Calculated properties

crystal & symmetry & system & theory & result \\
\hline
monoclinic Au2Pd6W & C2/m & - & PBEsol & density of states within about 0.2 eV of the Fermi energy 0.797 states/eV per atom \\
orthorhombic MoS3 & Cmcm & - & HSE06 & density of states within about 0.2 eV of the Fermi energy 0.206 states/eV per atom \\
tetragonal Ga5Ru4Zn & P4/mmm & - & r²SCAN & density of states within about 0.2 eV of the Fermi energy 0.517 states/eV per atom \\
cubic FeInIr2 & Fm-3m & - & PBEsol & density of states within about 0.2 eV of the Fermi energy 0.960 states/eV per atom; mean carrier speed at the Fermi energy 1.863 10⁵ m/s; spin polarization near the Fermi level -80.67 %; shear modulus (VRH average) 44.03 GPa; VRH Young's modulus 124.1 GPa; single-crystal elastic constant C11 243.2 GPa \\
tetragonal Ag3Ni3Sn2 & P4mm & (001) in-plane biaxial strain of -2.4% & r²SCAN & density of states within about 0.2 eV of the Fermi energy 0.563 states/eV per atom; mean in-plane normal stress in the tension-positive convention -0.565 GPa \\
orthorhombic FePbZr & Ima2 & - & PBEsol & density of states within about 0.2 eV of the Fermi energy 0.789 states/eV per atom \\
SrScPt2Ga2 & P-3m1 & - & vdW-DF2 & density of states within about 0.2 eV of the Fermi energy 0.631 states/eV per atom; shear modulus (VRH average) 20.71 GPa; VRH Young's modulus 56.50 GPa; single-crystal elastic constant C11 123.8 GPa; single-crystal elastic constant C12 84.39 GPa; single-crystal elastic constant C13 41.07 GPa \\
trigonal PtSe2Te2Zr & P-3m1 & - & LDA & density of states within about 0.2 eV of the Fermi energy 0.316 states/eV per atom \\
trigonal Cl6CuNiTl2 & P-3m1 & - & r2SCAN+rVV10 & density of states within about 0.2 eV of the Fermi energy 0.462 states/eV per atom; spin polarization near the Fermi level -99.98 %; largest atomic spin magnetic moment 1.568 Bohr magnetons \\
tetragonal As4SSc5 & I4/mmm & - & HLE17 & density of states within about 0.2 eV of the Fermi energy 0.275 states/eV per atom \\
BaAuCu2 & R-3m & - & HSE06 & density of states within about 0.2 eV of the Fermi energy 0.381 states/eV per atom; mean carrier speed at the Fermi energy 6.549 10⁵ m/s; shear modulus (VRH average) 14.74 GPa; VRH Young's modulus 40.29 GPa; single-crystal elastic constant C11 104.7 GPa; single-crystal elastic constant C12 62.58 GPa \\
monoclinic O2Ru & C2/m & (001) in-plane biaxial strain of +1% & r²SCAN & density of states within about 0.2 eV of the Fermi energy 0.513 states/eV per atom; strain energy 1.546 meV/atom; mean in-plane normal stress in the tension-positive convention 2.356 GPa \\
trigonal Al2FeOSn4 & P-3m1 & - & LDA & density of states within about 0.2 eV of the Fermi energy 0.649 states/eV per atom; spin polarization near the Fermi level -20.38 %; largest atomic spin magnetic moment 1.846 Bohr magnetons \\
tetragonal C2CoSc & P4/nmm & - & WC & density of states within about 0.2 eV of the Fermi energy 0.176 states/eV per atom \\
tetragonal Ba2FePbS6 & P4/mmm & - & PBEsol & density of states within about 0.2 eV of the Fermi energy 0.667 states/eV per atom; spin polarization near the Fermi level -22.48 %; largest atomic spin magnetic moment 2.748 Bohr magnetons \\
orthorhombic Ag2Cu3Rh4 & Imm2 & - & r²SCAN & density of states within about 0.2 eV of the Fermi energy 1.141 states/eV per atom \\
trigonal AgAl5CuRh & P3m1 & - & LDA & density of states within about 0.2 eV of the Fermi energy 0.348 states/eV per atom \\
tetragonal HfN2W3 & P4mm & - & optB86b-vdW & density of states within about 0.2 eV of the Fermi energy 0.331 states/eV per atom \\
trigonal Al5CuIrTa & P3m1 & - & rev-vdW-DF2 & density of states within about 0.2 eV of the Fermi energy 0.432 states/eV per atom \\
tetragonal AlNi2V & P4/mmm & - & r2SCAN+rVV10 & density of states within about 0.2 eV of the Fermi energy 0.879 states/eV per atom; mean carrier speed at the Fermi energy 3.314 10⁵ m/s \\
trigonal Ga2Mg3Pd4 & P-3m1 & - & PBEsol & density of states within about 0.2 eV of the Fermi energy 0.366 states/eV per atom \\
rhombohedral FeO6Pb2Zn & R3 & under uniaxial strain of +3% in the [0001] direction & PBEsol & density of states within about 0.2 eV of the Fermi energy 0.269 states/eV per atom; spin polarization near the Fermi level -22.69 %; largest atomic spin magnetic moment 3.620 Bohr magnetons \\
cubic CoIrMgSn & F-43m & - & vdW-DF-cx & density of states within about 0.2 eV of the Fermi energy 0.531 states/eV per atom; mean carrier speed at the Fermi energy 3.413 10⁵ m/s; spin polarization near the Fermi level 28.84 %; largest atomic spin magnetic moment 0.238 Bohr magnetons \\
tetragonal ordered Nb0.125Ta0.875 & P4/mmm & - & GAM & density of states within about 0.2 eV of the Fermi energy 1.355 states/eV per atom \\